Task: estimate the one-shot HSE06 on r2SCAN+rVV10 orbitals and geometries result for a Pca2_1 Hf$_{0.5}$Zr$_{0.5}$O$_{2}$ (010) slab in vacuum (6 cation layers) (polar axis c, Hf and Zr in alternate planes, with 3 H2O taken up on each face per 27 Å² cell) (remark: this method missed its lab check; some molecules are loosely bound and turn easily; sensitive to the arrangement of H; the k-mesh can miss a band edge).
Answer: ionisation energy from the bulk band edge (mean of both faces) 7.08 eV

Q: What does one-shot HSE06 on r2SCAN+rVV10 orbitals and geometries give for an m-HfO$_{2}$ (010) slab in vacuum (P21/c, 8 cation layers) (bare) (remark: this method missed its lab check; the k-mesh can miss a band edge)?
A: The ionisation energy from the bulk band edge (mean of both faces) is 8.99 eV.

Q: What does r2SCAN+rVV10 give for a substrate-free ZrO$_{2}$ film 8 cation layers thick, cut parallel to the (010) plane of the antipolar Pbca crystal (indexed on a 10.1 × 5.3 × 5.1 Å cell, bare) (remark: not checked against measurements; the k-mesh can miss a band edge)?
A: The ionization energy averaged over both surfaces is 8.16 eV, the EA (average of both surfaces) is 4.56 eV and the calculated band gap (counting any surface states) is 3.59 eV.